Simulation summary

formula	space group	theory	wavenumber of the lowest-lying optical phonon at the Brillouin zone centre (negative if imaginary) [cm⁻¹]
NbAg3	Pm-3m	MACE-MPA-0 (machine-learned potential)	86.82